Task: estimate the r2SCAN+rVV10 result for the ligand transfer Cl* + Sn(acac)2 → acac* + SnCl(acac), which hands acac to a top Hf atom (originally bonded to 4 O and 3 Cl) on chlorinated monoclinic HfO$_{2}$($\bar{1}$11) surface at a Cl coverage of 9.2 nm⁻² (1.31 nm² cell) (remark: a far lower form of the product probably exists; includes the strain of a crowded layer).
Answer: new oxygen–hafnium bond length in the product 2.11 Å